{"compound": "B1 YSb", "system": "neutral missing Sb atom, 32-atom supercell, Y-rich conditions", "method": "DFT (PBEsol)", "energy of formation [eV]": 0.71}
{"compound": "rhombohedral Cd2NF(11-20) surface", "space_group": "R-3m", "system": "thickness t = 3.5 Å", "method": "DFT (PBEsol)", "surface formation energy [J m⁻²]": 0.89}
{"compound": "cubic Sn3PbTe4", "space_group": "Pm-3m", "system": "substitutional As on the Te site (next to 6 Sn), 1-in-16 replacement", "method": "PET-OMAD-S (machine-learned potential)", "substitution energy [eV]": 0.76}
{"compound": "SrSi2", "system": "(001)-cut slab, around 8 Å in thickness", "method": "DFT (PBEsol)", "cell parameter a [Å]": 9.167, "unit cell dimension b [Å]": 9.167, "average nearest-neighbor distance [Å]": 2.629, "thickness between the outermost atoms [Å]": 6.977}
{"compound": "rhombohedral CoCO3", "space_group": "R-3c", "method": "DFT (PBE)", "maximum local spin moment [μB]": 2.488}
{"compound": "cubic Na3AgI4", "space_group": "P-43m", "method": "PET-OMat-S (machine-learned potential)", "mean atomic volume [A^3/atom]": 43.3}
{"compound": "orthorhombic Fe3PtPdNi", "space_group": "Amm2", "system": "substitutional Co on the Fe site (next to 4 Fe, 2 Ni, 2 Pd and 4 Pt), 1-in-18 replacement", "method": "DFT (PBEsol)", "density of states N(E) averaged over approximately EF ± 0.4 eV [states/eV per atom]": 0.749, "spin polarization near EF [%]": -42.49, "total magnetic moment per cell [μB]": 57.53, "maximum local spin moment [μB]": 2.875}
{"compound": "B2 LuAu(110) surface", "space_group": "Pm-3m", "system": "thickness t = 12.3 Å", "method": "LDA (VWN)", "remark": "doubtful", "density of states N(E) averaged over approximately EF ± 0.2 eV [states/eV per atom]": 0.589}
{"compound": "rhombohedral Ti3O2(10-11) surface", "space_group": "R-3c", "system": "thickness t = 8.4 Å", "method": "PBE+D2", "density of states N(E) averaged over approximately EF ± 0.2 eV [states/eV per atom]": 0.634}
{"compound": "SiGe7", "space_group": "P-43m", "system": "neutral H interstitial, 32-atom cell", "method": "GFN1-xTB (tight binding)", "calculated occupied-unoccupied gap [eV]": 0.000}
{"compound": "rhombohedral CoCuSi4", "space_group": "R-3m", "method": "r2SCAN+rVV10", "density of states N(E) averaged over approximately EF ± 0.4 eV [states/eV per atom]": 0.260}
{"compound": "hexagonal CuInS2", "space_group": "P63/mmc", "system": "substitutional Zn on the Cu site, 1-in-8 replacement", "method": "MACE-MPA-0+D3(BJ) (machine-learned potential)", "substitution energy [eV]": -0.20}